Simulation summary

| Crystal | Space group | Method | Result |
|---|---|---|---|
| Ag₂GeTe₃ | Cmc2₁, No. 36 | r2SCAN with spin-orbit coupling | r2SCAN spin splitting at the valence band maximum 182 meV; valence-band-edge Rashba constant calculated with r²SCAN 2.79 eV Å; single-axis spin fraction at the valence band edge in r²SCAN 99 %; overall uniaxial spin fraction at the valence band maximum in r²SCAN 90 %; conduction-band-edge spin splitting calculated with r²SCAN 59 meV |
| BaThO3 | I4/mcm | r2SCAN with spin-orbit coupling | r2SCAN spin splitting at the valence band maximum 0.000 meV; valence-band-edge Rashba constant calculated with r²SCAN 0.00 eV Å; conduction-band-edge spin splitting calculated with r²SCAN 0.000 meV; Rashba parameter at the conduction band minimum (r2SCAN) 0.00 eV Å; valley splitting at the valence band maximum (r2SCAN) 0.000 meV |
| ordered ZrI₁.₅Br₀.₅ | P2₁/m, No. 11 | r2SCAN with spin-orbit coupling | r2SCAN spin splitting at the valence band maximum 0.000 meV; valence-band-edge Rashba constant calculated with r²SCAN 0.00 eV Å; conduction-band-edge spin splitting calculated with r²SCAN 0.000 meV; Rashba parameter at the conduction band minimum (r2SCAN) 0.00 eV Å; valley splitting at the valence band maximum (r2SCAN) 0.000 meV |
| Tl₃SbS₄ | I-43m, No. 217 | r2SCAN with spin-orbit coupling | r2SCAN spin splitting at the valence band maximum 0.000 meV; conduction-band-edge spin splitting calculated with r²SCAN 60 meV; Rashba parameter at the conduction band minimum (r2SCAN) 0.00 eV Å; valley splitting at the valence band maximum (r2SCAN) 0.000 meV |
| Cs₂NiAs₂ | Cmcm, No. 63 | r2SCAN with spin-orbit coupling | r2SCAN spin splitting at the valence band maximum 0.000 meV; valence-band-edge Rashba constant calculated with r²SCAN 0.00 eV Å; conduction-band-edge spin splitting calculated with r²SCAN 0.000 meV; Rashba parameter at the conduction band minimum (r2SCAN) 0.00 eV Å; valley splitting at the valence band maximum (r2SCAN) 0.000 meV |
| Cs₄Pb₉ | I4mm, No. 107 | r2SCAN with spin-orbit coupling | r2SCAN spin splitting at the valence band maximum 52 meV; valence-band-edge Rashba constant calculated with r²SCAN 0.58 eV Å; single-axis spin fraction at the valence band edge in r²SCAN 50 %; overall uniaxial spin fraction at the valence band maximum in r²SCAN 50 %; conduction-band-edge spin splitting calculated with r²SCAN 127 meV |
| Cs₂GeI₄Br₂ | Imm2, No. 44 | r2SCAN with spin-orbit coupling | r2SCAN spin splitting at the valence band maximum 0.000 meV; valence-band-edge Rashba constant calculated with r²SCAN 0.10 eV Å; single-axis spin fraction at the valence band edge in r²SCAN 97 %; overall uniaxial spin fraction at the valence band maximum in r²SCAN 74 %; conduction-band-edge spin splitting calculated with r²SCAN 27 meV |
| Cs₃I₂Cl₃ | P4/mmm, No. 123 | r2SCAN with spin-orbit coupling | r2SCAN spin splitting at the valence band maximum 0.000 meV; valence-band-edge Rashba constant calculated with r²SCAN 0.00 eV Å; conduction-band-edge spin splitting calculated with r²SCAN 0.000 meV; Rashba parameter at the conduction band minimum (r2SCAN) 0.00 eV Å; valley splitting at the valence band maximum (r2SCAN) 0.000 meV |
| ordered ZrI₁.₂₅Br₀.₇₅ | Pm, No. 6 | r2SCAN with spin-orbit coupling | r2SCAN spin splitting at the valence band maximum 19 meV; conduction-band-edge spin splitting calculated with r²SCAN 2 meV; valley splitting at the valence band maximum (r2SCAN) 19 meV |
| TlMgCl3 | Pnma | r2SCAN with spin-orbit coupling | r2SCAN spin splitting at the valence band maximum 0.000 meV; valence-band-edge Rashba constant calculated with r²SCAN 0.00 eV Å; conduction-band-edge spin splitting calculated with r²SCAN 0.000 meV; Rashba parameter at the conduction band minimum (r2SCAN) 0.00 eV Å; valley splitting at the valence band maximum (r2SCAN) 0.000 meV |
| Tl₃InS₄ | P-3m1, No. 164 | r2SCAN with spin-orbit coupling | r2SCAN spin splitting at the valence band maximum 0.000 meV; valence-band-edge Rashba constant calculated with r²SCAN 0.00 eV Å; conduction-band-edge spin splitting calculated with r²SCAN 0.000 meV; Rashba parameter at the conduction band minimum (r2SCAN) 0.00 eV Å; valley splitting at the valence band maximum (r2SCAN) 0.000 meV |
| RaCdSiTe₄ | I-4, No. 82 | r2SCAN with spin-orbit coupling | r2SCAN spin splitting at the valence band maximum 20 meV; valence-band-edge Rashba constant calculated with r²SCAN 0.41 eV Å; single-axis spin fraction at the valence band edge in r²SCAN 50 %; overall uniaxial spin fraction at the valence band maximum in r²SCAN 50 %; conduction-band-edge spin splitting calculated with r²SCAN 1 meV |
| BaB₄O₇ (barium tetraborate) | C2, No. 5 | r2SCAN with spin-orbit coupling | r2SCAN spin splitting at the valence band maximum 13 meV; valence-band-edge Rashba constant calculated with r²SCAN 0.08 eV Å; single-axis spin fraction at the valence band edge in r²SCAN 87 %; overall uniaxial spin fraction at the valence band maximum in r²SCAN 84 %; conduction-band-edge spin splitting calculated with r²SCAN 38 meV |
| Ta₂RhIrSn₂ | I-42d, No. 122 | r2SCAN with spin-orbit coupling | r2SCAN spin splitting at the valence band maximum 60 meV; valence-band-edge Rashba constant calculated with r²SCAN 0.25 eV Å; single-axis spin fraction at the valence band edge in r²SCAN 100 %; overall uniaxial spin fraction at the valence band maximum in r²SCAN 50 %; conduction-band-edge spin splitting calculated with r²SCAN 0.000 meV |
| Os₃As₄Te₂ | Pnnm, No. 58 | r2SCAN with spin-orbit coupling | r2SCAN spin splitting at the valence band maximum 0.000 meV; valence-band-edge Rashba constant calculated with r²SCAN 0.00 eV Å; conduction-band-edge spin splitting calculated with r²SCAN 0.000 meV; Rashba parameter at the conduction band minimum (r2SCAN) 0.00 eV Å; valley splitting at the valence band maximum (r2SCAN) 0.000 meV |
| NaCaAs | F-43m, No. 216 | r2SCAN with spin-orbit coupling | r2SCAN spin splitting at the valence band maximum 0.000 meV; valence-band-edge Rashba constant calculated with r²SCAN 0.00 eV Å; conduction-band-edge spin splitting calculated with r²SCAN 0.000 meV; Rashba parameter at the conduction band minimum (r2SCAN) 0.00 eV Å; valley splitting at the valence band maximum (r2SCAN) 0.000 meV |